GGA-PBEsol run on CrVB₄ [Pmma] finished: magnetic moment per atom = 0.2 μB/atom
GGA-PBEsol run on Ni₃CrTe₄ [R3m], spins 120° spiral finished: magnetic moment per atom = 0.0 μB/atom
r²SCAN run on Ga₄Fe₂Sc [I4/mmm] finished: magnetic moment per atom = 0.7 μB/atom
r²SCAN run on V₂MgP₂O₁₀ [C2/m], +2% uniaxial strain along [010] finished: magnetic moment per atom = 0.1 μB/atom
DFT-LDA run on plutonium [Fm-3m] (remark: not the ground state) finished: magnetic moment per atom = 4.2 μB/atom
DFT-LDA run on GaCo₂Hf [Pm-3m] finished: magnetic moment per atom = 0.0 μB/atom; vs measured: GaCo2Hf (L2_1, Fm-3m): saturation moment per atom 0.135 μB
GGA-PBEsol run on Ti₅Co₆Nb [Cmmm], at 2 GPa finished: magnetic moment per atom = 0.4 μB/atom
BEEF-vdW run on Ba2WCuO6 [I4/mmm], -1% biaxial strain in the (001) plane finished: magnetic moment per atom = 0.1 μB/atom